With GGA-PBEsol, we obtain for Mg4AuCu2Al (space group C2/m) a bulk modulus of 72 GPa.
Calculations on WSi3C4 (space group R3m, no. 160) with SevenNet-l3i5 (machine-learned potential) yield a bulk modulus of 221 GPa.
Calculations on NiCo6Ag (space group P4/mmm) with EAM (force field) yield a bulk modulus of 161 GPa.
With MACE-MPA-0 (machine-learned potential), we obtain for CoCuAl12 (space group R-3) a bulk modulus of 94 GPa.